First-principles data

[HSE] RuInF6 [R-3m] (remark: not the ground state): cell volume per atom = 17.4 Å³ per atom
[PET-OMat-S (machine-learned potential)] CuSe4V2 [C2/m]: cell volume per atom = 18.3 Å³ per atom
[HSE06+D3] C24H14N2O2Te2 [P21/c]: cell volume per atom = 11.2 Å³ per atom
[r2SCAN+D3(BJ)] BeCd5S3Se3 [P3m1]: cell volume per atom = 24.9 Å³ per atom